Simulation summary

tetragonal BaO2 (No. 139), at the lattice parameters of SrO2; MACE-MPA-0 (machine-learned potential); minimum optical phonon frequency ω_min at the Γ point (imaginary modes negative) 223.3 cm^-1